Within DFT-r2SCAN, CaYMgTaO6 (space group Pc) (remark: without LO-TO splitting) is found to have a highest-frequency Γ mode without LO–TO splitting of 773 cm⁻¹.

Sn4AlCu3Ir2Hf5 (space group Cmc21, no. 36) was studied in DFT-r2SCAN, where its volumetric mass density equals 11.68 g cm⁻³, its formation energy with respect to competing phases equals 76 meV atom⁻¹, its crystal binding energy relative to isolated atoms equals 5.46 eV/atom and its N(E_F) equals 0.14 per eV per atom.

A Li dopant on a Zn site in V7TaAl6Ga3Zn14CuN32 (space group P1, no. 1) was studied in the study of a defect (r²SCAN, along one configuration coordinate), where its width of the acceptor-related luminescence band at room temperature equals 0.22 eV.

Zn11Cs8GeS16 (space group P1, no. 1) was studied in DFT-r2SCAN, where its average volume per atom equals 26.3 A^3/atom.

Rb4SrO4 (111) (space group Cccm, no. 66) was studied in DFT-r2SCAN, where its E_surf equals 0.38 J m⁻².

Ti4Ga2NaKO12 (001) (space group P21/m, no. 11) (against: Si) was studied in HSE06, as a correction to r²SCAN+rVV10, where its HSE06-calculated ionization energy (IE) equals 5.90 eV and its EA (HSE06) equals 1.07 eV.

Within DFT-HSE06, Cs3LuH6 (space group P-1) is found to have a calculated E_g (direct) of 3.90 eV, a calculated E_g^SOC of 3.83 eV, a volumetric mass density of 3.98 g cm⁻³ and a formation energy with respect to competing phases of 44 meV atom⁻¹.

Within HSE06+D3, MoNaSe2 (space group P-1, no. 2) is found to have a net magnetization of 0.00 μB/atom.